Computed values

CdZn₂SeS₂ (space group Cc, no. 9) by HSE06 -> average distance from Se to its 4 nearest neighbors 2.509 Å, average distance from S to its 4 nearest neighbors 2.430 Å
CdZn₂Se₃ (space group Cc, no. 9) by HSE06 -> average distance from Se to its 4 nearest neighbors 2.533 Å